Calculated properties

formula	space group	case	functional	remark	result
CsInMo2O8 (cesium indium molybdenum oxide)	P-3m1, trigonal	uniaxial [11-20] strain of +1.2%	DFT (PBEsol)	-	E_strain 0.453 meV atom⁻¹; stress along the uniaxial loading direction (positive for tension) 0.686 GPa
InGaAl5P7 (indium gallium aluminum phosphide)	R3m, rhombohedral	(0001)-plane biaxial strain: -1%	PET-OMat-S (machine-learned potential)	-	E_strain 2.369 meV atom⁻¹; average in-plane stress (σ_xx + σ_yy)/2 (tensile > 0) -1.776 GPa
Hg3Zn3S4Se2	P3m1, trigonal	uniaxial [11-20] strain of +0.75%	DFT (PBEsol)	-	E_strain 0.152 meV atom⁻¹; stress along the uniaxial loading direction (positive for tension) 0.390 GPa
Sb2InSn	P4/mmm	-3% biaxial strain in the (001) plane	r²SCAN-L	doubtful	E_strain 26.93 meV atom⁻¹
KBa2BiO5 (potassium barium bismuth oxide)	Immm, orthorhombic	(010) in-plane biaxial strain of -1.5%, no out-of-plane cell relaxation	SG4	-	E_strain 6.088 meV atom⁻¹; average in-plane stress (σ_xx + σ_yy)/2 (tensile > 0) -3.293 GPa
Li2CdSiTe4	I-42m, tetragonal	-2.25% [001] uniaxial strain, lateral dimensions fixed	DFT (PBEsol)	-	E_strain 1.713 meV atom⁻¹; stress along the uniaxial loading direction (positive for tension) -0.822 GPa
OsReO6 (osmium rhenium oxide)	-	nanosheet, isotropic in-plane strain of +1.6%	PET-OMat-S (machine-learned potential)	-	E_strain 8.435 meV atom⁻¹; average in-plane stress (tensile positive) 4.553 N/m
NaCu2VS4 (sodium copper vanadium sulfide)	P-42m, tetragonal	uniaxial [110] strain of +1.2%	DFT (r2SCAN)	-	E_strain 0.471 meV atom⁻¹; stress along the uniaxial loading direction (positive for tension) 0.592 GPa
In3Ga4BSb8	P3m1, trigonal	uniaxial [11-20] strain of +2.4%	DFT (r2SCAN)	-	E_strain 3.590 meV atom⁻¹; stress along the uniaxial loading direction (positive for tension) 1.602 GPa
Co2Pt2NiAl intermetallic	C2/m, monoclinic	uniaxial [001] strain of +1.5%	EAM (force field)	-	E_strain 1.351 meV atom⁻¹; stress along the uniaxial loading direction (positive for tension) 2.218 GPa
ZrSe3 (zirconium selenide)	Cmcm, orthorhombic	(010)-plane biaxial strain: -2%	r²SCAN+D3(BJ)	-	E_strain 8.453 meV atom⁻¹; average in-plane stress (σ_xx + σ_yy)/2 (tensile > 0) -2.811 GPa
La2Zr2O7 (lanthanum zirconium oxide)	C2/m, monoclinic	(001)-plane biaxial strain: -3%	SevenNet-l3i5 (machine-learned potential)	-	E_strain 15.45 meV atom⁻¹; average in-plane stress (σ_xx + σ_yy)/2 (tensile > 0) -4.441 GPa
Sr2Au2PAs	P-6m2, hexagonal	uniaxial [11-20] strain of +1.2%	WC	-	E_strain 1.283 meV atom⁻¹; stress along the uniaxial loading direction (positive for tension) 1.500 GPa
Cd2Be4Se3Te3	P3m1, trigonal	(0001)-plane biaxial strain: +2.4%	DFT (r2SCAN)	-	E_strain 8.530 meV atom⁻¹; average in-plane stress (σ_xx + σ_yy)/2 (tensile > 0) 2.398 GPa
In5Ga3P4As4	Cm, monoclinic	(010) in-plane biaxial strain of +1.5%, no out-of-plane cell relaxation	DFT (PBEsol)	-	E_strain 5.148 meV atom⁻¹; average in-plane stress (σ_xx + σ_yy)/2 (tensile > 0) 2.196 GPa
InAl3Sb3As	P3m1, trigonal	(11-20)-plane biaxial strain: +2%	DFT (r2SCAN)	-	E_strain 8.139 meV atom⁻¹; average in-plane stress (σ_xx + σ_yy)/2 (tensile > 0) 2.172 GPa
Nb2Co2In intermetallic	P4/mbm, tetragonal	uniaxial [100] strain of +3%	SevenNet-0 (machine-learned potential)	-	E_strain 3.668 meV atom⁻¹; stress along the uniaxial loading direction (positive for tension) 2.129 GPa
Cs2PdF3Br	Amm2, orthorhombic	(001) in-plane biaxial strain of -2.25%, no out-of-plane cell relaxation	DFT (r2SCAN)	-	E_strain 5.766 meV atom⁻¹; average in-plane stress (σ_xx + σ_yy)/2 (tensile > 0) -1.384 GPa
CdAl2SnO6	P-3m1	+2% biaxial strain in the (0001) plane, other dimensions held	rev-vdW-DF2	-	E_strain 10.13 meV atom⁻¹; average in-plane stress (σ_xx + σ_yy)/2 (tensile > 0) 6.846 GPa
Co8NiAg intermetallic	P3m1, trigonal	(11-20)-plane biaxial strain: +1%	EAM (force field)	-	E_strain 1.811 meV atom⁻¹; average in-plane stress (σ_xx + σ_yy)/2 (tensile > 0) 2.488 GPa
Be5Fe intermetallic	F-43m, cubic	uniaxial [001] strain of +1.5%	DFT (PBEsol)	-	E_strain 1.417 meV atom⁻¹; stress along the uniaxial loading direction (positive for tension) 3.772 GPa
Li2SnGeS4	Cm, monoclinic	(100)-plane biaxial strain: -1.5%	LAK	-	E_strain 2.905 meV atom⁻¹; average in-plane stress (σ_xx + σ_yy)/2 (tensile > 0) -1.334 GPa
β-SnS	-	(010)-plane biaxial strain: +2%	DFT (PBEsol)	-	E_strain 7.505 meV atom⁻¹; average in-plane stress (σ_xx + σ_yy)/2 (tensile > 0) 2.569 GPa
In2Ga3Al3As8 (indium gallium aluminum arsenide)	P3m1, trigonal	(10-10)-plane biaxial strain: -0.8%	DFT (PBEsol)	-	E_strain 1.388 meV atom⁻¹; average in-plane stress (σ_xx + σ_yy)/2 (tensile > 0) -1.100 GPa